Computed values

When an isolated HfO2(011) slab of 5 cation layers cleaved from the bulk polar orthorhombic Pmn21 phase (orientation given for a 3.4 × 5.1 × 3.8 Å bulk cell, each surface with 2 NH in place of 2 O per 43 Å²) is calculated with LDA on r2SCAN+rVV10 geometries (remark: not checked against measurements; it may have no barrier to the lower form; sensitive to the arrangement of H; only metastable), the E_vac(P+ face) − E_vac(P− face) is -1.95 eV.